DFT results

the gas-phase dissociative electron attachment e⁻ + InMe(OMe) → InMe⁻ + OCH3 was studied in CCSD(T)//ωB97X-D3(BJ) (remark: not checked against measurements), where its Eth (thermochemical, 0 K) equals 1.71 eV.
the (202̄5)[12̄10] symmetric tilt grain boundary of hcp Ru was studied in r²SCAN (remark: this method missed its lab check), where its interfacial energy of the grain boundary equals 1.592 J/m^2 and its ΔV/A equals 0.17 angstrom.
The copper interstitial in m-hafnium(IV) oxide (in its lowest form at each charge) was studied in DD-r2SCAN (remark: the supercell may bias an open shell's anisotropy; not checked against measurements), where its dE_f/dε_∥ ((001) biaxial strain, tension positive, charge state +2, EF = E_VBM) equals -114 meV/% and its dE_f/dε (uniaxial stress ∥ [100], tensile ε > 0, q = +2, EF = E_VBM) equals -25 meV/%.
polar orthorhombic ZrO₂ (space group 29) with cation-site Sc at 6.25% and compensating O vacancies on 1.56% of the O sublattice (clamped to the polar phase's (111) plane at +2% biaxial strain, in its own lowest orientation, one quasi-random Zr30Sc2O63 cell) was studied in r2SCAN+rVV10, where its effective number of nearest neighbors of Sc equals 6.0, its mean bond distance of Sc to its bonded neighbours equals 2.142 angstrom, its effective number of nearest neighbors of Zr equals 6.5, its mean bond distance of Zr to its bonded neighbours equals 2.150 angstrom, its effective number of nearest neighbors of O equals 3.3 and its mean bond distance of O to its bonded neighbours equals 2.150 angstrom.
gaseous Sc(OH)3 (name: trihydroxoscandium) was studied in PBE0-D3(BJ)//ωB97X-D3(BJ) (remark: not checked against measurements), where its ionization energy without geometry relaxation equals 10.24 eV, its adiabatic IE equals 9.85 eV, its adiabatic electron affinity EA_ad equals 0.31 eV and its vertical detachment energy of the anion equals 0.60 eV.
the gas-phase reaction Si(SiCl3)(NMe2)3 → Si(NMe2)3 + SiCl3 was studied in r2SCAN-D4//PBE0-D3(BJ), where its reaction enthalpy for bond cleavage at 298 K equals 318.6 kJ/mol.
W at the Σ5 (310)[001] symmetric tilt grain boundary in fcc Rh (substituting for Rh 2.3 Å from the boundary plane, one solute atom per 0.91 nm²) was studied in r²SCAN (remark: this method missed its lab check), where its impurity segregation energy with respect to the substitutional position in bulk Rh (negative = attractive) equals -0.01 eV.
The reaction SiMe2(NMe2)2 → SiMe2(NMe2)* + NMe2* (dissociative adsorption) on bare α-Al2O3(0001) (1.37 nm² cell) was studied in ωB97M-V//r2SCAN+rVV10 (remark: not checked against measurements), where its reactant adsorption energy (negative if bound) equals -2.60 eV, its reaction energy from separated reactants to product equals -2.74 eV and its energy of the product at the best site found, relative to the separated reactants equals -3.09 eV.